Formula  Symmetry  System  Method  Remark  Result
D022 TiAl3  I4/mmm  (100) surface, 5.7 Å film  DFT (PBEsol)  -  density of states within about 0.2 eV of the Fermi level 0.882 states/eV per atom
IrRh2Sn  I4/mmm  (100)-oriented surface, 5.9 Å thick film  DFT (PBEsol)  -  density of states within about 0.2 eV of the Fermi level 0.898 states/eV per atom
fcc Pd  -  -  PBE+SOC  -  density of states within about 0.2 eV of the Fermi level 2.057 states/eV per atom; mean Fermi velocity 2.882 10⁵ m/s
BaP2Ru2  I4/mmm  (101)-oriented surface, 11.4 Å thick film  DFT (r2SCAN)  -  density of states within about 0.2 eV of the Fermi level 0.491 states/eV per atom
ordered Ta0.5Nb0.5C  P4/mmm  -  DFT (LDA)  -  density of states within about 0.2 eV of the Fermi level 0.333 states/eV per atom; mean Fermi velocity 8.703 10⁵ m/s
Si2W  -  (001)-oriented slab, ~12 Å thick  DFT (PBEsol)  -  density of states within about 0.2 eV of the Fermi level 0.523 states/eV per atom
rhombohedral Bi  R-3m  (11-20)-oriented surface, 11.5 Å thick film  DFT (PBE)  doubtful  density of states within about 0.2 eV of the Fermi level 0.117 states/eV per atom
AlGaSr  P-6m2  (11-20)-oriented surface, 6.6 Å thick film  DFT (PBEsol)  -  density of states within about 0.2 eV of the Fermi level 1.048 states/eV per atom
NiSi  Pmmn  -  BLYP  -  density of states within about 0.2 eV of the Fermi level 0.325 states/eV per atom; mean Fermi velocity 5.560 10⁵ m/s
Al2Ni  -  (001)-oriented slab, t_film ≈ 12 Å, surface ∥ parent {001}_tet  DFT (PBEsol)  -  density of states within about 0.2 eV of the Fermi level 0.492 states/eV per atom
LaNiSi2  Cmcm  (001)-oriented surface, 8.2 Å thick film  DFT (PBEsol)  -  density of states within about 0.2 eV of the Fermi level 0.631 states/eV per atom
SrAlGe  P-6m2  -  DFT (PBEsol)  -  density of states within about 0.2 eV of the Fermi level 0.408 states/eV per atom; mean Fermi velocity 5.994 10⁵ m/s
GeSiTi  Fdd2  (010)-oriented surface, 8.6 Å thick film  rev-vdW-DF2  -  density of states within about 0.2 eV of the Fermi level 0.890 states/eV per atom
WGeSi  I4mm  (100) surface, 6.6 Å film  DFT (PBE)  -  density of states within about 0.2 eV of the Fermi level 0.766 states/eV per atom
CsCl-type LaZn  Pm-3m  (110) surface, 13.3 Å film  PW91  -  density of states within about 0.2 eV of the Fermi level 1.029 states/eV per atom
fcc Ni  -  (311)-oriented surface, 9.5 Å thick film  DFT (PBE)  -  density of states within about 0.2 eV of the Fermi level 1.713 states/eV per atom; spin polarisation near the Fermi level -81.08 %; largest spin moment on one atom 0.747 μB